Computed values

* Rh2O3(II)-type Ga2O3, +2% uniaxial deformation along [001]: HSE longest distance from O to its first shell of neighbours 2.100 Å, mean transverse strain -0.536 %